Calculated properties

## CsZr2V3O12 (P213)
r2SCAN meta-GGA results
cell volume per atom: 17.5 Å3/atom

## La₂PbBi (#141)
r2SCAN+rVV10 results
cell volume per atom: 34.9 Å3/atom

## Sr₄MnTiO₈ (#65)
r2SCAN+U results
cell volume per atom: 13.2 Å3/atom

## Hg3TeS2 (Cc)
HSEsol results
cell volume per atom: 27.7 Å3/atom

## Ba2Sr2Ga2TiTeO12 (R-3m)
r2SCAN meta-GGA results
cell volume per atom: 12.5 Å3/atom

## RbKTa₂Te₂O₁₂ (#44)
HSE06 hybrid DFT results
cell volume per atom: 15.0 Å3/atom

## Pb₃SnO₆ (#146)
r2SCAN meta-GGA results
cell volume per atom: 14.5 Å3/atom

## Y2Te3 (C2/m)
r2SCAN+D4 results
cell volume per atom: 35.4 Å3/atom

## NaTh₂Ga₂Ge₂N₂ (#164)
r2SCAN meta-GGA results
cell volume per atom: 21.3 Å3/atom

## Cu₂₄Al₇Sn (#225)
r2SCAN meta-GGA results
cell volume per atom: 12.3 Å3/atom

## Al₅O₃N₃ (#25)
r2SCAN meta-GGA results
cell volume per atom: 11.3 Å3/atom

## Ti₇MoN₈ (#225)
r2SCAN meta-GGA results
cell volume per atom: 9.5 Å3/atom

## LiMg₂₃MnMo₇N₃₂ (#8)
r2SCANh results
cell volume per atom: 12.6 Å3/atom

## CoMn₂AuO₆ (#12)
r2SCAN+U results
cell volume per atom: 12.7 Å3/atom

## La₁₀Mg₅Ga₂Ge₃O₂₉ (#1)
r2SCANh results
cell volume per atom: 12.0 Å3/atom

## Sr3AcAl8 (Pmma)
r2SCAN meta-GGA results
cell volume per atom: 25.4 Å3/atom

## Cs₃Ga₂BTe₂S₄ (#15)
r2SCAN+rVV10 results
cell volume per atom: 32.5 Å3/atom

## Pt₂Si₃ (#194)
r2SCAN meta-GGA results
cell volume per atom: 15.9 Å3/atom

## Mn3TiN4 (P4/mmm)
r2SCAN meta-GGA results
cell volume per atom: 9.4 Å3/atom

## Fr₃SbTe₃ (#198)
r2SCAN+D4 results
cell volume per atom: 53.2 Å3/atom

## ordered Mg₃As₀.₅P₁.₅ (#206)
r2SCAN+rVV10 results
cell volume per atom: 22.0 Å3/atom

## ScHf5O11(OH) (P21/c)
r2SCAN meta-GGA results
cell volume per atom: 11.0 Å3/atom

## Ba(O₂)₄ (#88)
r2SCAN meta-GGA results
cell volume per atom: 19.4 Å3/atom

## Ir4Ge3Sb6Se3 (R-3)
r2SCAN+rVV10 results
cell volume per atom: 22.8 Å3/atom